| compound | space group | functional | result |
|---|---|---|---|
| MgCdS2 | P3m1, No. 156 | HSE06 | calculated lowest direct bandgap 3.02 eV; calculated band gap with SOC 3.01 eV |
| BaSrAg2In2 | P-3m1, No. 164 | r2SCAN | number of 5p electrons per indium atom in filled states 2.8; occupied In 5p band center relative to the Fermi level -1.34 eV |